BaP2Se4Si3 in C2, pair: P Se; PET-MAD, in a cluster expansion on structures that the potential relaxed and DFT didn't (remark: or higher); disordering temperature from a cluster expansion fitted to a machine-learning potential: 4000 K; complete disordering temperature (MLIP-based cluster expansion): 4000 K
sodium praseodymium manganese arsenide Na2PrMn2As3 in I4/mmm; HSE (remark: 4f levels left out); E_g (HSE06): 0.16 eV
scandium titanium aluminum silicide ScTiAl4Si2 in P-4m2, spin-unpolarized; GGA-PBE; volume per atom: 15.7 Å3/atom
K2Fe5O10 in R3; r2SCAN+U; magnetic moment: 0.00 μ_B/atom
cobalt beryllium silicide CoBeSi in P4/nmm; r²SCAN; shear modulus G: 77 GPa; E: 198 GPa
CaCs2O4 in I41/amd; HSE; calculated band gap E_g: 2.58 eV
hafnium tantalum nitride Hf3Ta2N4 in R-3m, spin-unpolarized; r²SCAN; volume per atom: 12.2 Å3/atom
aluminum ruthenium oxide AlRuO4 in I41md, double counting: following, kelvin: 600; PBEsol+DMFT at 600 K, paramagnetic; DMFT bandgap E_g in the PM phase: 0.3 eV; largest persistent on-site moment along one axis in the paramagnetic DMFT solution: 2.2 Bohr magnetons; largest equal-time local moment along one axis in DMFT: 2.58 Bohr magnetons
magnesium indium fluoride MgInF3 in Pm-3m; HSE; magnetic moment: 0.00 μ_B/atom
BaMgAu in Pnma; GGA-PBE; volume per atom: 29.9 Å3/atom
WPt2 in Immm; r²SCAN; bulk modulus B_0: 316 GPa
CrO6Sb3 in R3c; r2SCAN+U; maximum local magnetic moment: 2.41 Bohr magnetons; magnetization: 0.00 T; ferromagnetic stabilization energy relative to the lowest competing magnetic order: -113 meV per magnetic atom
intermetallic ScMgAg in P-62m; GGA-PBE; E_form: -0.20 eV atom⁻¹
lanthanum gallium aluminum oxide La2GaAlO6 in C2/m; r²SCAN; volume per atom: 11.3 Å3/atom
lithium cobalt oxide Li2CoO3 in C2/m; r2SCAN+U; magnetic moment: 0.83 μ_B/atom
corundum-type Co2O3; PBE+U; E_form: -1.20 eV atom⁻¹